| Compound | Case | Theory | Remark | C_Q (e²qQ/h) of ¹⁷O [MHz] |
|---|---|---|---|---|
| amorphous-phase InGaZnO4 | O atom (bonded to 1 In, 2 Ga and 1 Zn; 3.61 Å from the defect) at interstitial H (charge -1; as H on metal; nearest metals Zn at 1.7 Å, Ga at 1.7 Å, Ga at 3.1 Å, In at 3.4 Å and In at 3.4 Å) | HSE06 on r2SCAN geometries | such values missed their lab check; a learned potential made the glass; usually not the lowest form at this charge; includes a lasting rearrangement of the glass; the sign means little, as η is near 1 | -0.63 |